Crystal  Symmetry  Case  Theory  Result
CaMgSi  Pnma  Mg vacancy  r2SCAN with HSE06 band edges  charge-state transition level (0/-1) referenced to the VBM 0.01 eV; charge-state transition level (0/-1) under the CBM 0.29 eV; charge-state transition level (-1/-2) referenced to the VBM 0.03 eV; charge-state transition level (-1/-2) under the CBM 0.27 eV
(001) C22H18CuLu2N2O18 surface  P-1  terminated by H (out of HO) over O (out of HO) and CO  r2SCAN+rVV10  mean in-plane tensile surface stress 0.1 N/m